amorphous (ZnO)0.575(Ga2O3)0.144(In2O3)0.106(WO3)0.175 by r2SCAN (remark: a learned potential made the glass) → zero-frequency dielectric constant 13.8
amorphous (In2O3)0.55(ZnO)0.233(MgO)0.217 by r2SCAN (remark: a learned potential made the glass) → zero-frequency dielectric constant 15.4
amorphous In20Ge12As9Te59 by r2SCAN (remark: a learned potential made the glass) → zero-frequency dielectric constant 24.0
amorphous (SiO2)0.8(ZrO2)0.2 by r2SCAN (remark: a learned potential made the glass) → zero-frequency dielectric constant 5.35
amorphous Ge19As27Te40Se14 by r2SCAN (remark: a learned potential made the glass) → zero-frequency dielectric constant 19.3
amorphous Si0.63B0.24Y0.13O0.511N0.87 by r2SCAN (remark: a learned potential made the glass) → zero-frequency dielectric constant 8.19
amorphous (Al2O3)0.578(B2O3)0.147(SiO2)0.276 by r2SCAN (remark: a learned potential made the glass) → zero-frequency dielectric constant 6.51
amorphous Si0.91Ca0.09O0.975N0.623 by r2SCAN (remark: a learned potential made the glass) → zero-frequency dielectric constant 6.31